At the DFT (r2SCAN) level, InAlSc4N6 (space group C2/m) shows a polycrystalline shear wave velocity of 5.383 km s⁻¹ and a Debye temperature ΘD from the average sound velocity of 795.0 K. According to SevenNet-0 (machine-learned potential), SnPb2SiO6 (space group R-3) has a polycrystalline shear wave velocity of 2.512 km s⁻¹ and a Debye temperature ΘD from the average sound velocity of 367.3 K. According to Stillinger-Weber (force field), Zn4Cd6S6TeSe3 (space group P1) has a polycrystalline shear wave velocity of 2.604 km s⁻¹ and a Debye temperature ΘD from the average sound velocity of 297.9 K. According to PET-MAD-S 1.6 (machine-learned potential), Pd4TeSeS6 (space group P1) has a polycrystalline shear wave velocity of 1.948 km s⁻¹ and a Debye temperature ΘD from the average sound velocity of 231.9 K. According to SevenNet-l3i5 (machine-learned potential), Hf2SnSiO8 (space group Imm2) has a polycrystalline shear wave velocity of 3.497 km s⁻¹ and a Debye temperature ΘD from the average sound velocity of 515.5 K. According to MACE-MPA-0 (machine-learned potential), ZrHfInTlO6 (space group Cm) has a polycrystalline shear wave velocity of 1.901 km s⁻¹ and a Debye temperature ΘD from the average sound velocity of 229.8 K. According to PET-OMat-S (machine-learned potential), Y2InSc5N8 (space group Pm) has a polycrystalline shear wave velocity of 4.824 km s⁻¹ and a Debye temperature ΘD from the average sound velocity of 684.4 K. According to DFT (r2SCAN), In4PN3 (space group P-43m) has a polycrystalline shear wave velocity of 2.688 km s⁻¹ and a Debye temperature ΘD from the average sound velocity of 343.3 K. According to SevenNet-0 (machine-learned potential), CeLaB4C4 (space group P4/m) has a polycrystalline shear wave velocity of 3.660 km s⁻¹ and a Debye temperature ΘD from the average sound velocity of 542.1 K. According to DFT (PBE), Li4ZnCd3As4 (space group P-43m) has a polycrystalline shear wave velocity of 2.442 km s⁻¹ and a Debye temperature ΘD from the average sound velocity of 295.7 K. At the DFT (r2SCAN) level, Sn4S5TeSe2 (space group Cm) shows a polycrystalline shear wave velocity of 2.255 km s⁻¹ and a Debye temperature ΘD from the average sound velocity of 251.6 K. At the GFN1-xTB (tight binding) level, CuAu-ordered Ga2AsP (space group P-4m2) shows a polycrystalline shear wave velocity of 2.714 km s⁻¹ and a Debye temperature ΘD from the average sound velocity of 315.8 K.